Calculated properties

[DFT (PBEsol)] Bi3Sb5 (R3m, No. 160): lowest optical phonon at the zone centre (negative if imaginary) = 32.85 cm⁻¹